Simulation summary

Q: What does HSE06 on r2SCAN geometries give for an O atom (bonded to 2 Ga and 1 Zn; 2.74 Å from the defect) at an O vacancy holding two H (charge 0; as two H on metals; the missing O was bonded to 1 In, 1 Ga and 1 Zn; nearest metals Ga at 1.8 Å, Zn at 2.2 Å, In at 2.3 Å, Zn at 2.8 Å and Ga at 3.6 Å) in amorphous InGaZnO4 (a-InGaZnO4) (remark: such values missed their lab check; a learned potential made the glass; includes a lasting rearrangement of the glass)?
A: The ¹⁷O quadrupole coupling constant (C_Q) is 4.95 MHz.